* lead germanide (Pb3Ge5) [Pmm2]: DFT (PBEsol) DOS within ~0.2 eV of E_F 0.199 states/eV per atom
* InGaN2 [P3m1]: WC (remark: doubtful: the gap is so narrow that the bands may be inverted) CBM effective mass 0.04 mₑ
* calcium gold zirconium selenide (CaAu2ZrSe4) [I-4m2]: DFT (PBE) mass density 7.010 g/cm3, ⟨d_NN⟩ 2.737 Å, a 5.459 Å, unit-cell parameter c 13.37 Å, ⟨d_NN⟩ (Ca site, 5-fold coordination) 2.887 Å
* Pt-Ni-Cu-Al compound Pt2NiCuAl5 [P3m1], -0.75% uniaxial strain along [0001]: DFT (PBEsol) DOS within ~0.2 eV of E_F 0.511 states/eV per atom, σ_uniaxial (tensile > 0) -0.269 GPa